Q: What does RPBE//rev-vdW-DF2 give for the C$_{2}$H$_{2}$/Mo(110) adsorption system (remark: the same calculation in rev-vdW-DF2 missed its lab check on binding energies)?
A: The G$_{ads}$ (harmonic), 10 Pa, 200 °C is -2.17 eV, the G$_{ads}$ (harmonic), 10 Pa, 300 °C is -1.91 eV and the G$_{ads}$ (harmonic), 10 Pa, 400 °C is -1.65 eV.